When a Ge_Si-O_i pair in alpha-quartz SiO2 (space group P3221) (+2 charge state, S = 1, near-C1 symmetry) is calculated with hybrid DFT (HSE06) (remark: such values missed their lab check; not corrected for spin contamination), the spin-spin contribution to the zero-field splitting D is 59784 MHz and the absolute value of the rhombic ZFS parameter E (spin-spin part) is 184 MHz.

We ran hybrid DFT (HSE06) on a N_C-V_Si pair in 3C-SiC (space group F-43m) (3C, charge state 0, S = 3/2, approx. C_3v symmetry) (remark: such values missed their lab check; a state with opposed spins is lower; not HSE06's ground state; not corrected for spin contamination) and found that its spin-spin contribution to the zero-field splitting D is 1363 MHz and its absolute value of the rhombic ZFS parameter E (spin-spin part) is 0.00 MHz.